Calculations on F bound to the Al vacancy in cubic Al3 Sc1 (space group Pm-3m) with RPBE on rescaled r2SCAN geometries (remark: not checked against measurements) yield a base-10 logarithm of the number of vacancies per host atom needed to bind half of the fluorine atoms at 100 °C of -16.5, a base-10 logarithm of the number of vacancies per host atom needed to bind half of the fluorine atoms at 400 °C of -9.4 and a base-10 logarithm of the number of vacancies per host atom needed to bind half of the fluorine atoms at 800 °C of -6.0.